Calculated properties

organosilicate glass (SiCOH) with 25% of the bridging O atoms replaced by CH2 (Si32C16O48H32 supercell), reaction Si-O + H2S → Si-SH + H-O of one molecule with one Si-O bond, for one representative 1.62 Å Si–O bond, attacked Si coordinated by 3 O and 1 C, leaving O by 2 Si, Si–O–Si angle 133° | r2SCAN+rVV10 (remark: the glass is a bond-switching model; the attacked bond doesn't fully break) | zero-point correction to the transition-state energy (relative to the free gas and the empty glass): 0.12 eV | zero-point correction to the reaction energy (from the free gas and the empty glass): 0.15 eV
gaseous TiF4(NH3), name: amminetetrafluorotitanium | G0W0@ωB97X-D3(BJ)//ωB97X-D3(BJ) (remark: not checked against measurements) | binding energy of occupied level 7 (counted from the highest, with levels of like energy grouped): 18.6 eV | binding energy of occupied level 8 (counted from the highest, with levels of like energy grouped): 29.7 eV | binding energy of occupied level 9 (counted from the highest, with levels of like energy grouped): 35.5 eV | binding energy of occupied level 10 (counted from the highest, with levels of like energy grouped): 36.1 eV
oxygen atom transfer between Co(CO)2(NO) and N2O to give CoO(CO)2(NO) and N2 in the gas phase | ωB97M-V on a saddle from the learned potential OrbMol-v2 (remark: not checked against measurements; DFT didn't confirm this saddle; spin-contaminated; a far lower saddle may exist) | transition-state electronic energy relative to the separated reactants (singlet path, step 1 of 2): 177.9 kJ/mol
bare (-111)-oriented monoclinic ZrO2 surface, ordered monolayer of the carboxylic acid C13H23F3O2 (R-COOH → RCOO* + H*, R = 12,12,12-trifluorododecyl, H* on a surface anion), coverage 4.51 molecules nm⁻², 2 per surface cell | optB88-vdW on rev-vdW-DF2 geometries (remark: not checked against measurements) | reaction energy per molecule (from the uncoated surface and the gas, negative if favourable): -3.20 eV
anatase titania (I41/amd, #141), Co_Ti, charge +2, spin 3/2, about C1 symmetry, nucleus: O with 1 Co at 1.76 Å and 2 Ti at 2.02 to 2.08 Å, 1.76 Å from the atom with the most spin | HSE06 (remark: a lower, rearranged state exists) | isotropic ¹⁷O hyperfine coupling a: -7.01 MHz | axial ¹⁷O hyperfine coupling b (A∥ = a + 2b): -13.7 MHz | quadrupole coupling eQVzz/h of ¹⁷O: -4.19 MHz | field-gradient asymmetry η: 0.36 | net spin on the atom (in its Voronoi cell): 0.212 electrons | net s spin on the atom (in its PAW sphere): 0.004 electrons
luzonite Ga3AlAs4 (P-43m, #215), Au_Ga, ordered phase of the alloy | r2SCAN with HSE06 band edges (remark: a lower state may be missing) | highest stable charge: 0.00 e
a-InGaZnO4 with 6.9 surface OH sites per nm², band of the O-H stretch of hydrogen-bonded OH bonded to two Zn (one mode per cell) at the reacting site after the step O-H* + O-ZnEt* → (O)2Zn* + C2H6 (earlier: ZnEt2 binds at O-H and loses Et as C2H6), 1.2 nm² supercell | PBEsol (remark: such values missed their lab check in r2SCAN+rVV10; one small patch, and a learned potential made the glass; the product may have lower forms) | harmonic wavenumber: 3425 cm-1
Rh(C2H4) adsorbed on Al/Rh-terminated RhAl(110) precovered with 11.9 Al per nm², 1.01 nm² cell | rev-vdW-DF2 (remark: this method missed its lab check on clean surfaces) | formation energy (against Rh(s), CH4(g) and H2(g)): 0.02 eV | change in adsorption energy from the clean surface (positive if weaker): -1.98 eV
gaseous MoMeCl5, name: pentachloro(methyl)molybdenum | G0W0@ωB97X-D3(BJ)//ωB97X-D3(BJ) (remark: not checked against measurements) | binding energy of occupied level 1 (counted from the highest, with levels of like energy grouped): 10.1 eV | binding energy of occupied level 2 (counted from the highest, with levels of like energy grouped): 10.8 eV | binding energy of occupied level 3 (counted from the highest, with levels of like energy grouped): 10.9 eV | binding energy of occupied level 4 (counted from the highest, with levels of like energy grouped): 11.2 eV | binding energy of occupied level 5 (counted from the highest, with levels of like energy grouped): 11.6 eV | binding energy of occupied level 6 (counted from the highest, with levels of like energy grouped): 12.7 eV
zirconium mononitride (Fm-3m, #225), helium trapped by the nitrogen vacancy | r2SCAN+rVV10 on rescaled r2SCAN geometries (remark: not checked against measurements) | log10 of the vacancies per host atom needed to trap half of the He (100 °C): -12.5 | log10 of the vacancies per host atom needed to trap half of the He (400 °C): -7.5 | log10 of the vacancies per host atom needed to trap half of the He (800 °C): -5.1
the gas-phase protolysis SiHCl2F + HF → SiCl2F2 + H2 | transition-state theory with Eckart tunneling on r2SCAN-D4//ωB97X-D3(BJ) (remark: the same calculation in ωB97M-V missed its lab check on rates) | log10 of the rate constant in cm³ molecule⁻¹ s⁻¹ (100 °C, high-pressure limit): -29.1 | log10 of the rate constant in cm³ molecule⁻¹ s⁻¹ (200 °C, high-pressure limit): -25.8 | log10 of the rate constant in cm³ molecule⁻¹ s⁻¹ (300 °C, high-pressure limit): -23.6 | log10 of the rate constant in cm³ molecule⁻¹ s⁻¹ (400 °C, high-pressure limit): -22.1
Ge(100)-2×1 with the dangling bond of every dimer atom saturated by one H, etch step (*Ge)2(*GeH)Ge• + Cl2(g) → (*Ge)2(*GeH)GeCl + Cl(g) (the dangling bond taking Cl from Cl2), 1.28 nm² supercell | rev-vdW-DF2//r2SCAN+rVV10 (remark: not checked against measurements; other bonds change too; without the halogen atom's spin-orbit coupling) | reaction energy (from the separated reactants to the separated products): -0.93 eV | reaction energy (from the separated reactants to the adsorbed products, before desorption): -2.70 eV
clean (100)-oriented TiN surface, surface N atom (bonded to 5 Ti, and to Si of the adsorbate; 0.3 Å above the adsorbate-free surface's top heavy atom) beside intact adsorbed SiMeCl3, areal coverage of 0.86 per square nanometer | r2SCAN ΔSCF on r2SCAN+rVV10 geometries (remark: its lab check passed, but had no case like this; at best metastable, as a reacted form is lower) | core-level N 1s binding energy (from the Fermi level, calibrated to one measured line): 397.63 eV | core-level N 1s binding-energy shift (relative to the substrate's own line): 0.41 eV | initial-state part of the N 1s shift (relative to the substrate's own line): 0.07 eV | final-state (screening) part of the N 1s shift (relative to the substrate's own line): 0.34 eV
ZrO2 with the monoclinic P21/c structure and 6.25% cationic substitution by Sn, epitaxially strained to the (001) plane of the polar phase at -2% biaxial strain, in its own lowest-energy orientation, single Zr30Sn2O64 SQS | HSE06 on r2SCAN+rVV10 geometries (remark: not checked against measurements) | energy relative to the polar Pca21 film: -47.9 meV per formula unit
free-standing monolayer h-BN with a 21.8° tilt boundary of pentagons and heptagons, with N-N bonds, supercell of the sheet containing 96 atoms | HSE06-D3(BJ) on r2SCAN+rVV10 geometries | computed gap between the filled and empty levels at Γ: 4.17 eV
the aqueous cleavage of the Zr-O bond of ZrF3-OZr(OH)3 (a cluster model of ZrO2) by HF, 3 further explicit waters, etchant at 1 mol/L, a path on which the metal first binds the new group | ωB97M-V/SMD//B3LYP-D4 (remark: this method missed its lab check; the metal has fewer neighbors than in many solids, so may react far more easily than its film; the metal may hold too few waters; ωB97M-V's barriers on metals are below measured ones; forms with a further bridge, which can be much lower, were left out) | Gibbs energy barrier at 25 °C (largest rise from the reactants or any minimum reached first): 67.5 kJ/mol | log10 of the Eyring rate per bond in s⁻¹ (25 °C, 1 mol/L of etchant): 1.0
amorphous In-Zn oxide (In:Zn = 2:1), O atom (bonded to 2 In and 2 Zn; 2.60 Å from the defect) at two interstitial H from a split H2 (charge 0; as one H on metal and a hydroxyl; the metals nearest to either H are Zn at 1.8 Å, In at 2.0 Å, Zn at 2.5 Å, In at 2.6 Å and In at 2.6 Å) | r2SCAN (remark: such values missed their lab check; a learned potential made the glass) | quadrupole coupling C_Q of ¹⁷O: -1.98 MHz | field-gradient asymmetry η: 0.65
HfO2(001) (monoclinic, hydroxylated, bridging OH at 7.6 nm⁻²), surface O atom (bonded to H and 2 Hf, and to Hf of the adsorbate; level with the adsorbate-free surface's top heavy atom) beside intact adsorbed Hf(NMe2)4, areal coverage of 0.95 per square nanometer | r2SCAN on r2SCAN+rVV10 geometries (remark: at best metastable, as a reacted form is lower) | Bader charge of O (ground state): -1.33 e | Bader charge of O (with the core hole, counting its charge): -1.04 e
H-doped MgZnO2 (Pmc2₁), 6.25% H_O, 2.6×10²¹ cm⁻³, ordered alloy, periodic array of neutral dopants, site beside 2 Mg and 2 Zn, at the undoped r2SCAN lattice, site symmetry m, no spin-orbit coupling | HSE06 on r2SCAN geometries (remark: not checked against measurements) | computed band gap of the undoped host: 3.845 eV
transfer of one hydrogen atom from SiH4* to the surface, leaving SiH3*, on Mo(110) initially covered with 2.3 Cp rings/nm², 1.75 nm² surface supercell | RPBE//rev-vdW-DF2 (remark: not checked against measurements; an adsorbed state may be short-lived; it may split as it lands) | reaction energy (each species adsorbed separately): -0.46 eV
amorphous oxide with a metal composition of In:Ga:Zn = 1:4:1, Ga atom (with a share of the trapped electrons; neighbours O at 1.88, 1.93 and 2.01 Å; nearest metal Zn at 2.54 Å; 1.52 Å from the defect) at an O vacancy (charge 0; the missing O was bonded to 1 In, 2 Ga and 1 Zn; nearest metals Ga at 1.5 Å, Zn at 1.8 Å, In at 2.3 Å, Ga at 2.8 Å and Zn at 3.1 Å) | r2SCAN (remark: not checked against measurements; a learned potential made the glass; with the core hole its sign may differ) | initial-state Ga 1s binding-energy shift (relative to its element's mean in the defect-free film): 0.00 eV | initial-state Ga 1s binding-energy shift (relative to the same atom without the defect): -0.18 eV
amorphous oxide with a metal composition of In:Ga:Zn = 2:3:1, Ga atom (bonded to 4 O; 3.34 Å from the defect) at interstitial H (charge -1; as a hydroxyl; nearest metals In at 2.6 Å, Ga at 2.6 Å, In at 2.7 Å, Ga at 2.8 Å and In at 2.8 Å) | r2SCAN (remark: not checked against measurements; a learned potential made the glass; metals trap two of the electrons, and in HSE06 such forms are almost never as stable as charge +1; includes a lasting rearrangement of the glass; without the cell's charged background, about 0.2 eV higher per unit of positive charge; with the core hole its sign may differ) | initial-state Ga 1s binding-energy shift (relative to its element's mean in the defect-free film): 0.28 eV | initial-state Ga 1s binding-energy shift (relative to the same atom without the defect): -0.11 eV
wurtzite BeO containing 25 at.% zinc relative to total cations, fully relaxed Be36Zn12O48 supercell, one special quasi-random structure | r2SCAN+rVV10 | density: 4.110 g/cm³ | effective polar phonon frequency (perpendicular to c): 605 cm-1 | effective polar phonon frequency (along c): 573 cm-1
homogeneous gas reaction in which GaH2F and AlH3 swap ligands to yield GaH3 and AlH2F | ωB97X-D3(BJ) | Ga-H distance (new bond in the first product): 1.57 Å | Ga-H Mayer bond order (new bond in the first product): 0.96 | Hirshfeld charge on the Ga in the first product: 0.40 e | Al-F distance (new bond in the second product): 1.66 Å | Al-F Mayer bond order (new bond in the second product): 1.08 | Hirshfeld charge on the Al in the second product: 0.61 e